Computed values

Sc3In2B4 in P-3m1
functional: r2SCAN
volume: 14.4 Å3/atom

Ce6CsO12 in P-3m1
functional: r2SCAN
Wulff-averaged surface energy: 0.54 J m⁻²
fractional area of the dominant set of symmetry-equivalent faces on the Wulff polyhedron: 50 %
equilibrium morphology flatness: 1.97
elongation of the Wulff shape: 1
sphericity (Wulff construction): 0.80
5 nm particle formation energy: -3.460 eV/atom

Zr2AlTe2 in I4/mmm
functional: r²SCAN+rVV10
volume: 23.7 Å3/atom

hcp Cu (10-10) surface
functional: r2SCAN
vacuum work function: 4.72 eV
observed: Cu (Fm-3m): work function = 4.7 eV (approximate value, photoelectric)

Ba24LaO25 in R-3m
functional: r2SCAN
bulk modulus: 76 GPa

Al8Hg6PbTe20 in I-4, Ag interstitial
functional: r2SCAN
relaxation volume of one Ag interstitial: 28.2 Å^3
net spin moment change of the simulation cell after inserting one silver atom: 0.99 μB

Sn4Zr5 in P63/mcm
functional: LDA
bulk modulus: 122 GPa

RhSc3O6 in R-3
functional: r2SCAN
shear modulus G: 73 GPa
Young's modulus (Y): 193 GPa